Relaxed structures from a DFT study of Cu at the coincidence interface of Mo(110) with N-terminated WC-type TaN(0001)

They can include metastable forms and reference structures, such as a clean host or a free molecule. Learned potentials proposed many of the starting structures, and made any amorphous part.

A periodic cell (CuMo89N56Ta42), relaxed in r2SCAN with the first 43 atoms held:
188
Lattice="0 7.7175 0 -13.6428 0 0 0.6107 1.8029 22.695" pbc="T T T"
Ta -2.503 2.002 19.205
Ta -5.38 2.527 19.199
Ta -0.578 4.255 19.222
Ta -3.467 4.739 19.202
Ta -6.343 5.292 19.223
Ta -1.54 6.986 19.209
Ta -4.421 7.488 19.194
Ta -7.311 8.058 19.226
Ta 0.396 9.234 19.241
Ta -8.296 3.112 19.259
Ta -11.268 3.704 19.316
Ta -9.288 5.874 19.284
Ta -12.262 6.477 19.276
Ta -10.272 8.638 19.3
N -6.949 1.996 20.497
N -7.91 4.771 20.52
N -5.987 6.945 20.514
N -8.869 7.511 20.513
N -9.873 2.564 20.58
N -13.005 3.226 20.629
N -2.207 3.646 20.614
N -5.044 4.138 20.58
N -0.305 5.943 20.621
N -3.147 6.373 20.606
N -12.034 8.201 20.637
N -1.248 8.647 20.626
N -4.09 9.1 20.596
N -10.993 5.407 20.696
Mo -2.553 1.939 22.058
Mo -5.4 2.187 22.071
Mo -0.736 4.326 22.074
Mo -3.5 4.634 22.053
Mo -12.505 6.724 22.143
Mo -1.613 6.983 22.061
Mo -4.436 7.294 22.051
Mo 0.211 9.377 22.099
Mo -10.798 1.793 22.237
Mo -8.129 2.03 22.219
Mo -9.119 4.539 22.16
Mo -6.352 4.677 22.176
Mo -9.86 7.12 22.222
Mo -7.203 7.239 22.205
Mo -11.783 4.179 22.285
Mo -2.385 1.407 1.631
Mo -7.862 1.487 1.619
Mo -5.097 1.486 1.613
Mo -3.281 4.013 1.615
Mo -6.013 4.063 1.603
Mo -1.469 6.512 1.64
Mo -6.922 6.638 1.619
Mo -4.19 6.612 1.606
Mo -11.509 3.932 1.741
Mo -0.57 3.912 1.681
Mo -8.791 4.029 1.651
Mo -12.431 6.474 1.734
Mo -9.688 6.581 1.729
Mo -13.336 1.322 1.757
Mo -10.603 1.396 1.754
Mo -9.679 2.706 3.924
Mo -1.519 2.725 3.919
Mo -6.945 2.756 3.867
Mo -4.223 2.751 3.854
Mo -13.345 5.272 3.937
Mo -10.596 5.271 3.93
Mo -7.852 5.305 3.881
Mo -5.127 5.331 3.857
Mo -2.419 5.301 3.896
Mo -8.763 7.862 3.907
Mo -6.034 7.911 3.855
Mo -3.317 7.88 3.876
Mo -0.612 7.855 3.929
Mo -12.438 2.697 3.958
Mo -11.516 7.838 3.954
Mo -10.617 1.412 6.129
Mo -7.869 1.426 6.094
Mo -5.143 1.454 6.09
Mo -2.428 1.472 6.129
Mo -8.79 3.992 6.105
Mo -6.041 4.004 6.076
Mo -3.33 4.047 6.118
Mo -9.699 6.56 6.117
Mo -6.948 6.572 6.079
Mo -4.235 6.608 6.105
Mo -1.517 6.606 6.146
Mo -13.345 1.438 6.165
Mo -11.526 3.995 6.158
Mo -0.614 4.021 6.159
Mo -12.434 6.57 6.155
Mo -7.876 5.275 8.246
Mo -9.727 2.582 8.341
Mo -7.028 2.713 8.301
Mo -5.173 5.329 8.344
Mo -8.81 7.779 8.289
Mo -6.079 7.899 8.296
Mo -12.406 2.67 8.408
Mo -4.248 2.771 8.355
Mo -1.502 2.777 8.407
Mo -10.588 5.186 8.376
Mo -13.324 5.291 8.413
Mo -2.413 5.346 8.405
Mo -11.511 7.781 8.387
Mo -3.329 7.926 8.381
Mo -0.596 7.892 8.413
Cu -8.68 3.836 10.286
Mo -7.872 1.265 10.512
Mo -5.168 1.565 10.46
Mo -6.068 4.022 10.519
Mo -3.393 4.176 10.546
Mo -6.929 6.568 10.489
Mo -4.259 6.719 10.485
Mo -10.47 1.084 10.643
Mo -2.428 1.661 10.623
Mo -0.494 4.083 10.642
Mo -9.543 6.242 10.579
Mo -1.47 6.763 10.646
Mo -13.235 1.409 10.659
Mo -11.363 3.755 10.653
Mo -12.273 6.434 10.655
N -8.036 4.884 12.011
N -6.927 2.019 12.108
N -10.081 2.608 12.137
N -12.88 3.098 12.092
N -2.08 3.582 12.105
N -10.969 5.377 12.073
N -0.18 5.821 12.088
N -9.091 7.657 12.111
N -11.949 8.093 12.107
N -1.134 8.547 12.095
N -3.997 1.435 12.182
N -4.953 4.221 12.197
N -3.033 6.382 12.164
N -5.922 6.962 12.185
Ta -5.353 2.555 13.434
Ta -8.334 3.15 13.362
Ta -6.358 5.318 13.41
Ta -9.307 5.914 13.443
Ta -7.335 8.088 13.412
Ta -13.2 1.45 13.506
Ta -2.433 1.972 13.484
Ta -11.26 3.691 13.496
Ta -0.509 4.187 13.492
Ta -3.387 4.735 13.469
Ta -12.229 6.43 13.504
Ta -1.469 6.932 13.493
Ta -4.366 7.501 13.458
Ta -10.312 8.672 13.505
N -4.085 1.444 14.91
N -7.029 2.015 14.874
N -9.948 2.59 14.927
N -12.858 3.117 14.948
N -2.128 3.643 14.926
N -5.066 4.206 14.9
N -8.005 4.774 14.873
N -10.916 5.339 14.939
N -0.184 5.859 14.943
N -3.102 6.397 14.92
N -6.048 6.962 14.89
N -8.977 7.542 14.912
N -1.158 8.608 14.938
N -11.896 8.084 14.953
Ta -2.474 1.998 16.344
Ta -5.403 2.549 16.317
Ta -8.324 3.117 16.329
Ta -3.45 4.75 16.334
Ta -6.378 5.309 16.318
Ta -4.426 7.506 16.324
Ta -7.352 8.072 16.325
Ta -13.19 1.468 16.378
Ta -11.241 3.68 16.394
Ta -0.521 4.216 16.365
Ta -9.296 5.878 16.361
Ta -12.215 6.432 16.389
Ta -1.497 6.965 16.355
Ta -10.27 8.64 16.386
N -4.1 1.438 17.753
N -7.023 2.004 17.757
N -9.948 2.574 17.824
N -12.875 3.144 17.816
N -2.158 3.658 17.772
N -5.074 4.195 17.756
N -7.998 4.763 17.777
N -10.93 5.336 17.841
N -0.208 5.889 17.799
N -3.129 6.403 17.76
N -6.045 6.952 17.752
N -8.975 7.523 17.798
N -11.904 8.101 17.826
N -1.184 8.633 17.784

A periodic cell (Mo89N56Ta42), relaxed in r2SCAN with the first 43 atoms held:
187
Lattice="0 7.7175 0 -13.6428 0 0 0.6107 1.8029 22.695" pbc="T T T"
Ta -2.503 2.002 19.205
Ta -5.38 2.527 19.199
Ta -0.578 4.255 19.222
Ta -3.467 4.739 19.202
Ta -6.343 5.292 19.223
Ta -1.54 6.986 19.209
Ta -4.421 7.488 19.194
Ta -7.311 8.058 19.226
Ta 0.396 9.234 19.241
Ta -8.296 3.112 19.259
Ta -11.268 3.704 19.316
Ta -9.288 5.874 19.284
Ta -12.262 6.477 19.276
Ta -10.272 8.638 19.3
N -6.949 1.996 20.497
N -7.91 4.771 20.52
N -5.987 6.945 20.514
N -8.869 7.511 20.513
N -9.873 2.564 20.58
N -13.005 3.226 20.629
N -2.207 3.646 20.614
N -5.044 4.138 20.58
N -0.305 5.943 20.621
N -3.147 6.373 20.606
N -12.034 8.201 20.637
N -1.248 8.647 20.626
N -4.09 9.1 20.596
N -10.993 5.407 20.696
Mo -2.553 1.939 22.058
Mo -5.4 2.187 22.071
Mo -0.736 4.326 22.074
Mo -3.5 4.634 22.053
Mo -12.505 6.724 22.143
Mo -1.613 6.983 22.061
Mo -4.436 7.294 22.051
Mo 0.211 9.377 22.099
Mo -10.798 1.793 22.237
Mo -8.129 2.03 22.219
Mo -9.119 4.539 22.16
Mo -6.352 4.677 22.176
Mo -9.86 7.12 22.222
Mo -7.203 7.239 22.205
Mo -11.783 4.179 22.285
Mo -2.399 1.415 1.64
Mo -7.869 1.491 1.623
Mo -5.108 1.492 1.621
Mo -3.295 4.022 1.623
Mo -6.022 4.067 1.61
Mo -1.483 6.521 1.646
Mo -6.931 6.642 1.626
Mo -4.201 6.619 1.613
Mo -11.519 3.936 1.744
Mo -0.583 3.919 1.687
Mo -8.8 4.033 1.656
Mo -12.442 6.482 1.739
Mo -9.696 6.585 1.734
Mo -13.348 1.329 1.763
Mo -10.611 1.401 1.76
Mo -9.692 2.718 3.93
Mo -1.541 2.739 3.93
Mo -6.962 2.766 3.879
Mo -4.242 2.761 3.87
Mo -13.365 5.285 3.941
Mo -10.609 5.285 3.936
Mo -7.865 5.314 3.892
Mo -5.149 5.345 3.882
Mo -2.443 5.314 3.916
Mo -8.778 7.874 3.923
Mo -6.05 7.919 3.875
Mo -3.337 7.89 3.889
Mo -0.635 7.871 3.939
Mo -12.453 2.705 3.966
Mo -11.529 7.851 3.958
Mo -7.891 1.442 6.105
Mo -5.166 1.463 6.106
Mo -8.809 4.011 6.118
Mo -6.063 4.023 6.097
Mo -3.364 4.064 6.147
Mo -12.464 6.591 6.147
Mo -9.718 6.569 6.123
Mo -6.979 6.586 6.116
Mo -4.265 6.623 6.148
Mo -13.37 1.45 6.17
Mo -10.622 1.437 6.157
Mo -2.464 1.49 6.155
Mo -11.553 4.008 6.151
Mo -0.643 4.038 6.172
Mo -1.549 6.621 6.161
Mo -7.035 2.745 8.287
Mo -10.64 5.216 8.339
Mo -7.901 5.286 8.292
Mo -8.845 7.812 8.333
Mo -6.137 7.927 8.349
Mo -12.429 2.678 8.408
Mo -9.727 2.682 8.385
Mo -4.311 2.809 8.42
Mo -1.522 2.781 8.418
Mo -13.356 5.296 8.409
Mo -5.232 5.381 8.425
Mo -2.45 5.354 8.438
Mo -11.528 7.795 8.379
Mo -3.363 7.938 8.412
Mo -0.626 7.897 8.42
Mo -7.946 1.555 10.47
Mo -5.217 1.576 10.511
Mo -7.058 6.724 10.545
Mo -4.304 6.76 10.523
Mo -10.455 1.01 10.609
Mo -2.438 1.683 10.642
Mo -11.344 3.722 10.636
Mo -0.502 4.073 10.648
Mo -3.463 4.172 10.554
Mo -9.525 5.957 10.551
Mo -13.229 1.384 10.656
Mo -6.493 3.984 10.683
Mo -12.296 6.41 10.652
Mo -1.486 6.752 10.651
N -7.989 4.866 12.001
N -9.043 7.584 12.009
N -6.888 2.078 12.106
N -10.02 2.566 12.079
N -12.873 3.07 12.088
N -2.092 3.566 12.091
N -4.988 4.235 12.14
N -10.971 5.329 12.069
N -0.187 5.799 12.083
N -11.936 8.059 12.094
N -1.131 8.538 12.095
N -3.994 1.442 12.195
N -3.039 6.383 12.164
N -5.907 6.998 12.179
Ta -5.333 2.568 13.447
Ta -8.313 3.145 13.366
Ta -6.343 5.334 13.412
Ta -9.286 5.892 13.422
Ta -7.315 8.098 13.401
Ta -13.184 1.429 13.498
Ta -2.424 1.966 13.49
Ta -11.239 3.656 13.474
Ta -0.502 4.171 13.488
Ta -3.392 4.727 13.454
Ta -12.212 6.406 13.494
Ta -1.464 6.921 13.493
Ta -4.356 7.506 13.467
Ta -10.274 8.639 13.462
N -4.073 1.445 14.918
N -7.018 2.014 14.877
N -9.934 2.57 14.908
N -12.846 3.103 14.937
N -2.122 3.639 14.922
N -5.057 4.207 14.898
N -7.994 4.769 14.874
N -10.903 5.321 14.924
N -0.174 5.848 14.937
N -3.095 6.392 14.918
N -6.039 6.969 14.89
N -8.963 7.528 14.888
N -11.877 8.069 14.936
N -1.147 8.599 14.937
Ta -2.465 1.995 16.346
Ta -5.396 2.548 16.32
Ta -8.317 3.112 16.327
Ta -3.443 4.749 16.331
Ta -6.372 5.308 16.318
Ta -4.419 7.505 16.327
Ta -7.345 8.07 16.32
Ta -13.18 1.459 16.372
Ta -11.232 3.67 16.384
Ta -0.512 4.21 16.361
Ta -9.289 5.87 16.353
Ta -12.205 6.423 16.382
Ta -1.488 6.959 16.353
Ta -10.261 8.63 16.371
N -4.096 1.438 17.754
N -7.02 2.001 17.756
N -9.944 2.568 17.819
N -12.869 3.139 17.813
N -2.155 3.657 17.771
N -5.07 4.195 17.755
N -7.995 4.761 17.775
N -10.925 5.33 17.836
N -0.203 5.886 17.797
N -3.125 6.401 17.76
N -6.042 6.952 17.752
N -8.971 7.52 17.793
N -11.897 8.096 17.822
N -1.178 8.63 17.783

A periodic cell (CuMo89N56Ta42), relaxed in r2SCAN with the first 43 atoms held:
188
Lattice="0 7.7175 0 -13.6428 0 0 0.6107 1.8029 22.695" pbc="T T T"
Ta -2.503 2.002 19.205
Ta -5.38 2.527 19.199
Ta -0.578 4.255 19.222
Ta -3.467 4.739 19.202
Ta -6.343 5.292 19.223
Ta -1.54 6.986 19.209
Ta -4.421 7.488 19.194
Ta -7.311 8.058 19.226
Ta 0.396 9.234 19.241
Ta -8.296 3.112 19.259
Ta -11.268 3.704 19.316
Ta -9.288 5.874 19.284
Ta -12.262 6.477 19.276
Ta -10.272 8.638 19.3
N -6.949 1.996 20.497
N -7.91 4.771 20.52
N -5.987 6.945 20.514
N -8.869 7.511 20.513
N -9.873 2.564 20.58
N -13.005 3.226 20.629
N -2.207 3.646 20.614
N -5.044 4.138 20.58
N -0.305 5.943 20.621
N -3.147 6.373 20.606
N -12.034 8.201 20.637
N -1.248 8.647 20.626
N -4.09 9.1 20.596
N -10.993 5.407 20.696
Mo -2.553 1.939 22.058
Mo -5.4 2.187 22.071
Mo -0.736 4.326 22.074
Mo -3.5 4.634 22.053
Mo -12.505 6.724 22.143
Mo -1.613 6.983 22.061
Mo -4.436 7.294 22.051
Mo 0.211 9.377 22.099
Mo -10.798 1.793 22.237
Mo -8.129 2.03 22.219
Mo -9.119 4.539 22.16
Mo -6.352 4.677 22.176
Mo -9.86 7.12 22.222
Mo -7.203 7.239 22.205
Mo -11.783 4.179 22.285
Mo -2.376 1.393 1.631
Mo -7.857 1.478 1.62
Mo -5.091 1.476 1.609
Mo -3.272 4.001 1.611
Mo -6.006 4.054 1.6
Mo -1.46 6.498 1.638
Mo -6.92 6.629 1.619
Mo -4.182 6.6 1.606
Mo -11.5 3.92 1.742
Mo -0.56 3.899 1.681
Mo -8.786 4.02 1.651
Mo -12.423 6.464 1.734
Mo -9.684 6.57 1.73
Mo -13.326 1.307 1.756
Mo -10.595 1.385 1.755
Mo -4.213 2.728 3.85
Mo -5.115 5.313 3.85
Mo -9.668 2.682 3.921
Mo -6.939 2.731 3.865
Mo -1.503 2.703 3.915
Mo -10.585 5.25 3.937
Mo -13.328 5.252 3.934
Mo -7.84 5.281 3.879
Mo -2.404 5.277 3.889
Mo -8.755 7.84 3.917
Mo -0.596 7.834 3.932
Mo -6.025 7.886 3.854
Mo -3.301 7.858 3.866
Mo -12.421 2.674 3.963
Mo -11.501 7.816 3.959
Mo -7.86 1.381 6.096
Mo -5.12 1.408 6.069
Mo -2.409 1.443 6.124
Mo -8.773 3.956 6.106
Mo -6.024 3.97 6.066
Mo -3.312 4.012 6.109
Mo -9.683 6.517 6.119
Mo -6.941 6.539 6.085
Mo -4.222 6.575 6.096
Mo -1.496 6.577 6.135
Mo -13.325 1.404 6.161
Mo -10.595 1.382 6.159
Mo -11.503 3.959 6.155
Mo -0.592 3.993 6.159
Mo -12.416 6.542 6.168
Mo -6.952 2.671 8.239
Mo -7.88 5.161 8.278
Mo -5.142 5.299 8.304
Mo -8.797 7.671 8.34
Mo -6.094 7.83 8.306
Mo -9.66 2.546 8.357
Mo -12.39 2.652 8.413
Mo -4.229 2.725 8.357
Mo -1.473 2.732 8.402
Mo -10.578 5.139 8.382
Mo -13.303 5.26 8.417
Mo -2.395 5.318 8.386
Mo -11.473 7.742 8.403
Mo -3.302 7.882 8.354
Mo -0.575 7.871 8.415
Cu -7.71 1.183 10.285
Mo -5.111 1.466 10.463
Mo -6.005 3.978 10.488
Mo -3.331 4.125 10.495
Mo -6.925 6.365 10.505
Mo -4.233 6.701 10.456
Mo -10.407 1.06 10.649
Mo -2.434 1.624 10.621
Mo -8.629 3.555 10.555
Mo -0.508 4.084 10.646
Mo -9.528 6.105 10.641
Mo -1.465 6.743 10.642
Mo -13.181 1.388 10.651
Mo -11.328 3.74 10.657
Mo -12.282 6.436 10.663
N -7.054 2.136 12.013
N -10.017 2.66 12.072
N -12.871 3.098 12.089
N -2.08 3.599 12.118
N -8.126 4.918 12.105
N -10.999 5.375 12.112
N -0.184 5.821 12.09
N -5.961 7.001 12.133
N -9.121 7.594 12.137
N -11.924 8.097 12.097
N -1.125 8.554 12.096
N -3.998 1.469 12.198
N -4.959 4.231 12.187
N -3.041 6.402 12.163
Ta -5.391 2.575 13.404
Ta -8.343 3.176 13.428
Ta -6.368 5.345 13.409
Ta -4.386 7.522 13.44
Ta -7.367 8.127 13.357
Ta -13.193 1.456 13.5
Ta -2.434 1.983 13.484
Ta -11.272 3.701 13.508
Ta -0.513 4.193 13.493
Ta -3.4 4.75 13.458
Ta -9.35 5.935 13.5
Ta -12.243 6.437 13.513
Ta -1.477 6.944 13.489
Ta -10.301 8.677 13.493
N -4.098 1.458 14.901
N -7.038 2.029 14.861
N -9.955 2.6 14.935
N -12.865 3.12 14.95
N -2.135 3.652 14.922
N -5.078 4.216 14.887
N -8.012 4.797 14.903
N -0.195 5.865 14.945
N -3.115 6.411 14.911
N -6.061 6.983 14.874
N -8.986 7.564 14.92
N -1.163 8.616 14.935
N -10.936 5.344 14.956
N -11.897 8.094 14.953
Ta -2.481 2.005 16.341
Ta -5.408 2.558 16.308
Ta -8.328 3.128 16.346
Ta -3.457 4.758 16.327
Ta -6.383 5.321 16.317
Ta -4.434 7.516 16.315
Ta -7.355 8.083 16.314
Ta -13.196 1.473 16.378
Ta -11.249 3.685 16.401
Ta -0.529 4.222 16.365
Ta -9.303 5.888 16.379
Ta -12.224 6.439 16.393
Ta -1.505 6.971 16.352
Ta -10.275 8.648 16.388
N -6.048 6.96 17.749
N -4.104 1.443 17.75
N -7.023 2.006 17.756
N -9.953 2.578 17.829
N -12.879 3.146 17.817
N -2.163 3.662 17.771
N -5.076 4.199 17.752
N -7.999 4.77 17.784
N -10.935 5.34 17.845
N -0.213 5.892 17.799
N -3.133 6.407 17.757
N -8.975 7.532 17.8
N -11.908 8.106 17.827
N -1.188 8.636 17.783

A periodic cell (CuMo89N56Ta42), relaxed in r2SCAN with the first 43 atoms held:
188
Lattice="0 7.7175 0 -13.6428 0 0 0.6107 1.8029 22.695" pbc="T T T"
Ta -2.503 2.002 19.205
Ta -5.38 2.527 19.199
Ta -0.578 4.255 19.222
Ta -3.467 4.739 19.202
Ta -6.343 5.292 19.223
Ta -1.54 6.986 19.209
Ta -4.421 7.488 19.194
Ta -7.311 8.058 19.226
Ta 0.396 9.234 19.241
Ta -8.296 3.112 19.259
Ta -11.268 3.704 19.316
Ta -9.288 5.874 19.284
Ta -12.262 6.477 19.276
Ta -10.272 8.638 19.3
N -6.949 1.996 20.497
N -7.91 4.771 20.52
N -5.987 6.945 20.514
N -8.869 7.511 20.513
N -9.873 2.564 20.58
N -13.005 3.226 20.629
N -2.207 3.646 20.614
N -5.044 4.138 20.58
N -0.305 5.943 20.621
N -3.147 6.373 20.606
N -12.034 8.201 20.637
N -1.248 8.647 20.626
N -4.09 9.1 20.596
N -10.993 5.407 20.696
Mo -2.553 1.939 22.058
Mo -5.4 2.187 22.071
Mo -0.736 4.326 22.074
Mo -3.5 4.634 22.053
Mo -12.505 6.724 22.143
Mo -1.613 6.983 22.061
Mo -4.436 7.294 22.051
Mo 0.211 9.377 22.099
Mo -10.798 1.793 22.237
Mo -8.129 2.03 22.219
Mo -9.119 4.539 22.16
Mo -6.352 4.677 22.176
Mo -9.86 7.12 22.222
Mo -7.203 7.239 22.205
Mo -11.783 4.179 22.285
Mo -2.367 1.377 1.628
Mo -7.852 1.464 1.621
Mo -5.085 1.462 1.607
Mo -8.784 4.005 1.65
Mo -6.007 4.042 1.601
Mo -3.265 3.984 1.611
Mo -1.452 6.48 1.639
Mo -6.915 6.613 1.622
Mo -4.178 6.586 1.602
Mo -11.495 3.907 1.743
Mo -0.553 3.883 1.678
Mo -12.415 6.446 1.733
Mo -9.679 6.556 1.731
Mo -13.318 1.29 1.757
Mo -10.589 1.369 1.757
Mo -4.203 2.701 3.844
Mo -9.661 2.653 3.928
Mo -6.929 2.698 3.865
Mo -1.494 2.67 3.913
Mo -13.318 5.222 3.94
Mo -10.573 5.217 3.939
Mo -7.837 5.25 3.89
Mo -2.39 5.246 3.877
Mo -5.105 5.275 3.853
Mo -8.747 7.807 3.915
Mo -3.293 7.825 3.861
Mo -0.584 7.803 3.929
Mo -6.02 7.851 3.854
Mo -12.411 2.647 3.958
Mo -11.49 7.785 3.966
Mo -7.85 1.336 6.091
Mo -5.103 1.357 6.062
Mo -2.395 1.393 6.117
Mo -8.763 3.897 6.111
Mo -6.021 3.921 6.072
Mo -3.304 3.959 6.109
Mo -0.577 3.952 6.147
Mo -9.67 6.474 6.148
Mo -6.935 6.478 6.085
Mo -4.203 6.511 6.074
Mo -1.487 6.538 6.137
Mo -10.58 1.334 6.152
Mo -13.311 1.366 6.168
Mo -11.492 3.918 6.169
Mo -12.402 6.495 6.161
Mo -6.03 7.771 8.238
Mo -6.956 2.536 8.272
Mo -4.215 2.672 8.321
Mo -7.872 5.034 8.332
Mo -5.162 5.21 8.314
Mo -8.743 7.616 8.328
Mo -9.65 2.488 8.369
Mo -12.373 2.608 8.418
Mo -1.467 2.682 8.398
Mo -10.549 5.09 8.4
Mo -13.29 5.224 8.422
Mo -2.373 5.249 8.364
Mo -11.465 7.716 8.408
Mo -3.298 7.816 8.373
Mo -0.549 7.808 8.404
Cu -6.761 6.252 10.277
Mo -7.736 0.863 10.526
Mo -5.104 1.374 10.485
Mo -2.402 1.496 10.533
Mo -5.988 3.752 10.501
Mo -3.305 4.08 10.471
Mo -4.188 6.569 10.451
Mo -8.593 3.408 10.63
Mo -0.511 4.06 10.647
Mo -9.458 6.079 10.643
Mo -10.393 1.041 10.656
Mo -13.208 1.39 10.653
Mo -11.334 3.738 10.664
Mo -12.234 6.405 10.657
Mo -1.479 6.714 10.651
N -6.065 7.095 12.023
N -7.146 2.177 12.083
N -10.048 2.658 12.114
N -12.875 3.103 12.091
N -2.085 3.657 12.148
N -8.153 4.863 12.13
N -10.969 5.379 12.097
N -0.173 5.831 12.093
N -9.066 7.66 12.069
N -11.921 8.097 12.092
N -1.128 8.57 12.102
N -4 1.501 12.182
N -4.994 4.272 12.153
N -3.042 6.444 12.19
Ta -5.398 2.609 13.407
Ta -3.419 4.78 13.448
Ta -6.398 5.388 13.36
Ta -4.423 7.553 13.403
Ta -7.376 8.154 13.41
Ta -13.199 1.464 13.5
Ta -2.44 2.01 13.465
Ta -8.383 3.198 13.486
Ta -11.284 3.71 13.517
Ta -0.52 4.21 13.494
Ta -9.338 5.945 13.487
Ta -12.235 6.445 13.507
Ta -1.478 6.962 13.492
Ta -10.314 8.69 13.506
N -4.108 1.475 14.887
N -7.045 2.053 14.888
N -2.147 3.67 14.917
N -5.091 4.24 14.877
N -8.02 4.822 14.911
N -0.198 5.878 14.944
N -3.129 6.432 14.904
N -6.069 7.003 14.855
N -8.991 7.577 14.925
N -1.17 8.631 14.93
N -9.973 2.607 14.952
N -12.874 3.129 14.953
N -10.936 5.356 14.956
N -11.904 8.1 14.954
Ta -2.488 2.016 16.333
Ta -5.413 2.573 16.307
Ta -3.464 4.771 16.321
Ta -6.387 5.335 16.307
Ta -1.512 6.982 16.35
Ta -4.438 7.529 16.304
Ta -7.36 8.096 16.326
Ta 0.439 1.48 16.377
Ta -8.334 3.14 16.363
Ta -11.257 3.694 16.406
Ta -0.536 4.231 16.364
Ta -9.307 5.899 16.38
Ta -12.229 6.446 16.393
Ta -10.282 8.655 16.395
N -4.106 1.448 17.746
N -5.079 4.207 17.75
N -6.048 6.965 17.747
N -7.024 2.014 17.762
N -9.958 2.583 17.833
N -12.884 3.15 17.817
N -2.167 3.667 17.768
N -7.999 4.78 17.785
N -10.938 5.345 17.846
N -0.217 5.897 17.798
N -3.137 6.413 17.754
N -8.979 7.537 17.803
N -11.912 8.109 17.828
N -1.192 8.641 17.781
